Compound  Case  Method  Remark  Result
OH-terminated α-cristobalite SiO$_{2}$(101) (single silanols, 4.9 OH/nm²)  reaction O-H* + MoCl5 → O-MoCl4* + HCl, 1.63 nm² cell  rev-vdW-DF2//r2SCAN+rVV10  r2SCAN+rVV10 missed its lab check on barriers; a higher saddle may lie on the way; includes a surface proton's move  E$_{a}$ from the adsorbed state 0.04 eV
amorphous Ta$_{2}$O$_{5}$ with 4.7 OH/nm²  reaction HfCl4 → HfCl3* + Cl*, 1.27 nm² cell  optB88-vdW//r2SCAN+rVV10  r2SCAN+rVV10 missed its lab check on barriers; an unconfirmed saddle; one patch of a glass that a learned potential made; the slab has a lower form  E$_{a}$ from the adsorbed state 0.76 eV; TS energy relative to separated reactants -1.33 eV
H/Si(111) surface, H-covered everywhere but the reaction site  reaction Br* + H* → HBr(g) (recombinative desorption) at two neighbouring top atoms (Si-Br and Ge-H), 1.15 nm² cell  RPBE//r2SCAN+rVV10  r2SCAN+rVV10 missed its lab check on barriers; a state with two lone dangling bonds may have a lower, spin-polarized form; the saddle may be that of another motion  energy barrier 2.40 eV; reverse activation barrier measured from the adsorbed final state 0.04 eV; overall barrier height, largest energy difference between any state and a later, higher one, counting desorption 2.50 eV
slab of Si(111) whose top-layer atoms are each capped with one H  etch step (*Si)3Si(OH) + H2O(g) + H2O(g) → (*Si)2Si(OH)2 + *SiH + H2O(g) (H2O breaking the Si-Si back bond, with a second H2O as the proton's relay), 1.15 nm² cell  rev-vdW-DF2//r2SCAN+rVV10  r2SCAN+rVV10 missed its lab check on barriers  energy barrier from the adsorbed reactants to the transition state 2.36 eV; barrier height relative to the separated reactants 1.50 eV; E(TS) − E(adsorbed products) 1.78 eV
Ru(0001) with 1.0 F per nm² on its terrace  etch step *RuOF2 + *F → RuOF3(g) (the Ru is an adatom, and takes F from the terrace), 1.01 nm² cell  rev-vdW-DF2//r2SCAN+rVV10  not checked against measurements; a structure isn't fully relaxed; its electronic state is in doubt  reaction barrier 0.57 eV; E$_{a}$,rev (from an intermediate) 0.15 eV
amorphous Al$_{2}$O$_{3}$ with 7.2 OH/nm²  reaction butanal → butanal* (bound by its C and its O), 1.11 nm² cell  optB88-vdW//r2SCAN+rVV10  r2SCAN+rVV10 missed its lab check on barriers; includes a surface proton's move; one patch of a glass that a learned potential made; the slab has a lower form  E$_{a}$ from the adsorbed state 0.54 eV
AlN(0001), with NH2 on three in four of the top Al atoms and NH3 on the rest, carrying the product of Ru(tmm)(CO)3 → Ru(tmm)(CO)2* + CO  reaction Ru(tmm)(CO)2* + H2 → Ru(tmm)(CO)(H2)* + CO, 1.00 nm² cell  optB88-vdW//r2SCAN+rVV10  not checked against measurements; the adsorbed and transition states count from slightly different forms of the surface; the polar slab has an unscreened field; the precursor's own reaction is doubtful; the reference surface relaxed to a lower form  E$_{a}$ from the adsorbed state 2.11 eV
H/Ge(111) surface, H-covered everywhere but the reaction site  reaction CH3* + H* → CH4(g) (recombinative desorption) at two neighbouring top atoms (Ge-CH3 and Ge-H), 1.25 nm² cell  RPBE//r2SCAN+rVV10  r2SCAN+rVV10 missed its lab check on barriers  energy barrier 2.38 eV; reverse activation barrier measured from the adsorbed final state 1.73 eV